{"formula": "ordered SrAg₂Sn₀.₅Ge₁.₅", "sg": "C222", "case": "Li_Ag defect (site 1 of 3), substituted fraction x = 1/12", "xc": "r²SCAN+rVV10+SOC", "remark": "doubtful: it includes the strain energy of another functional's geometry", "substitution energy E_sub [eV]": -0.36}
{"formula": "Sn3SeTe2", "sg": "P-3m1", "case": "Cl substituting for Se, 1 in 4", "xc": "HSE06", "remark": "doubtful: it includes the strain energy of another functional's geometry", "substitution energy E_sub [eV]": 0.32}
{"formula": "LaRu4Cu3O12", "sg": "Im-3", "case": "S substituting for O, 1 in 24", "xc": "TM", "remark": "doubtful: it includes the strain energy of another functional's geometry", "substitution energy E_sub [eV]": 2.16}
{"formula": "IrIn₆Se₂S", "sg": "P1", "case": "Br_Se defect (5-fold site), substituted fraction x = 1/6", "xc": "r2SCAN", "substitution energy E_sub [eV]": -0.63}
{"formula": "AgCuHgSiSe₄", "sg": "I-4", "case": "Bi_Hg defect, substituted fraction x = 1/4", "xc": "r2SCAN", "substitution energy E_sub [eV]": 0.79}
{"formula": "La2Ti2SiO9", "sg": "C2/m", "case": "Hf substituting for La (19-fold site), 1 in 4", "xc": "mBEEF", "remark": "doubtful: it includes the strain energy of another functional's geometry", "substitution energy E_sub [eV]": 2.22}
{"formula": "FeB-type titanium monosilicide", "case": "Pt_Si defect, substituted fraction x = 1/16", "xc": "PET-OMat-S (machine-learned potential)", "substitution energy E_sub [eV]": 0.27}
{"formula": "zinc-blende InAs", "sg": "F-43m", "case": "P substituting for In, 1 in 16", "xc": "PBEsol", "substitution energy E_sub [eV]": 2.05}
{"formula": "ordered Sn₀.₃₇₅Ge₀.₆₂₅Se₀.₁₂₅Te₀.₈₇₅", "sg": "P1", "case": "Al_Ge defect (site 5 of 5), substituted fraction x = 1/10", "xc": "PET-OMat-S (machine-learned potential)", "substitution energy E_sub [eV]": -0.15}
{"formula": "Ti₂PtNiSi₂", "sg": "R3m", "case": "Y_Ti defect (10-fold site), substituted fraction x = 1/8", "xc": "SG4", "remark": "doubtful: it includes the strain energy of another functional's geometry", "substitution energy E_sub [eV]": 0.87}
{"formula": "AgCuZnSiTe₄", "sg": "I-4", "case": "Ge_Si defect, substituted fraction x = 1/4", "xc": "HSE06", "remark": "doubtful: it includes the strain energy of another functional's geometry", "substitution energy E_sub [eV]": 0.06}
{"formula": "ordered In₀.₂₅Ga₀.₇₅Te₀.₇₅Se₀.₂₅", "sg": "P3m1", "case": "Bi_Se defect, substituted fraction x = 1/4", "xc": "PBEsol+D3", "remark": "doubtful: it includes the strain energy of another functional's geometry", "substitution energy E_sub [eV]": 1.71}
{"formula": "ordered Mg₀.₅Zn₀.₅Ga₃", "sg": "P4/mmm", "case": "Sn_Ga defect (next to 8 Ga, 2 Mg and 2 Zn), substituted fraction x = 1/24", "xc": "PBEsol", "remark": "doubtful", "substitution energy E_sub [eV]": 0.14}
{"formula": "In₆N₂P₃Sb", "sg": "Pm", "case": "S_P defect (site 2 of 3), substituted fraction x = 1/6", "xc": "PET-OMat-S (machine-learned potential)", "substitution energy E_sub [eV]": -0.74}
{"formula": "Ba₂IrO₄", "sg": "I4/mmm", "case": "Se_O defect (next to 1 Ir), substituted fraction x = 1/20", "xc": "r2SCAN", "substitution energy E_sub [eV]": 2.96}
{"formula": "LaCr4Al8", "sg": "C2/m", "case": "Cd substituting for Al (14-fold site), 1 in 16", "xc": "PET-OMat-S (machine-learned potential)", "substitution energy E_sub [eV]": 0.98}